{"formula": "BiLuO3", "sg": "Pnma", "case": "(010) face, outermost layer half a plane of BiO, subsurface O", "xc": "r²SCAN", "surface energy [J/m²]": 0.87}